* PtSSe (P-3m1): PET-MAD-S 1.6 (machine-learned potential) (remark: doubtful: it includes the strain energy of another functional's geometry) formation energy per atom -0.46 eV per atom